Computed values

formula  symmetry  system  functional  defect formation enthalpy at mid-gap E$_F$ under the growth conditions most favourable to the defect [eV]
V$_2$TiO$_7$  Pa-3  Ti-site Co  the study of a defect (r2SCAN, against HSE06's band edges)  1.49
Cu2HgIn2S5  Cm  Si on Cu's site  the study of a defect (r2SCAN, against HSE06's band edges)  1.82